Within PBE+D3(BJ), ordered AlAs₀.₅P₀.₅ (space group P-4m2) (-3% uniaxial deformation along [001]) (remark: doubtful) is found to have a low-frequency dielectric constant of 10.7.
Within PBEsol, the cesium chloride CsCl (space group F-43m) is found to have a low-frequency dielectric constant of 3.7. In the lab, CsCl (Pm-3m) shows a static permittivity of 7.2 (infrared reflectivity oscillator fit).
Within PBEsol, CdZnSe2 (space group R3m) (remark: doubtful) is found to have a low-frequency dielectric constant of 11.5.
Within PBEsol, Ca₂NH (space group P-3m1) is found to have a low-frequency dielectric constant of 17.2.
Within PBEsol, Ba2TiO4 (space group I4/mmm) (on the lattice of Sr2TiO4) is found to have a low-frequency dielectric constant of 38.8.
Within PBE, ordered Ba₀.₇₅Ca₀.₂₅Cl₂ (space group Pm-3m) is found to have a low-frequency dielectric constant of 10.8.
Within PBEsol, ordered Mg₀.₅Zn₀.₅S₀.₇₅Se₀.₂₅ (space group P3m1) is found to have a low-frequency dielectric constant of 8.2.
Within LDA, Zn2SSe (space group P3m1) is found to have a low-frequency dielectric constant of 9.2.
Within r²SCAN, GePN₃ (space group Amm2) (keeping the SnPN₃ lattice) (remark: doubtful) is found to have a low-frequency dielectric constant of 12.4.
ordered Sc₀.₂₅Ga₀.₂₅Al₀.₅N (space group Pm) (biaxially strained by +4.5% in the (010) plane) was studied in r²SCAN, where its low-frequency dielectric constant equals 10.9.
cubic TaKO₃ was studied in PBEsol, where its low-frequency dielectric constant equals 472.4. Experimentally, it has a static permittivity of 239 (cubic, 300 K).
Within PBE+D3(BJ), Pd3P2S8 (space group P-3m1) (-1.5% uniaxial strain along [1-100]) is found to have a low-frequency dielectric constant of 8.2.
Within PBE, 3C-SiC (space group F-43m) (+1.5% uniaxial strain along [110]) is found to have a low-frequency dielectric constant of 10.4. When unstrained SiC (3C, F-43m) is measured, the static permittivity is 9.7 (300 K).
Within PBE, K₂Mg₂SbBi (space group P4mm) (remark: doubtful) is found to have a low-frequency dielectric constant of 14.9.
Within PBEsol, Sr2TiPbO6 (space group I4/m) is found to have a low-frequency dielectric constant of 42.9.
the yttrium indium nitride YInN₂ (space group P4/nmm) was studied in PBE (remark: doubtful), where its low-frequency dielectric constant equals 65.8.